Simulation summary

Crystal & Space group & System & Method & Result \\
\hline
VFeCoGa intermetallic & P4₂/mmc, #131 & - & PBEsol & DOS near EF (about ±0.4 eV) 0.781 states/eV per atom; spin polarisation in the vicinity of the Fermi level 32.12 %; largest atomic spin magnetic moment 0.755 μ_B \\
NbPt₃ intermetallic & P2₁/m, #11 & at p = 10 GPa & LDA & DOS near EF (about ±0.4 eV) 0.515 states/eV per atom \\